With r2SCAN, we obtain for RuMo4(0001) (#166) a surface energy of 3.0 J m⁻².